First-principles data

| crystal | system | functional | remark | shortest Ag–X distance (X = any atom) [Å] |
|---|---|---|---|---|
| single Ag impurity in hydrogenated a-SiC with 42% H | net charge -1, mean of per-cell minimum-energy sites | r²SCAN | this method missed its lab check; the glass is a bond-switching model | 1.90 |